Calculated properties

HfZrTiS6 (hafnium zirconium titanium sulfide) [Cm] by r2SCAN+D3(BJ) (remark: doubtful: the cell and its end members may not have kept one structure) → excess enthalpy over a mechanical mixture of C2/m HfZr2S6 and C2/m HfTi2S6 9.387 meV/atom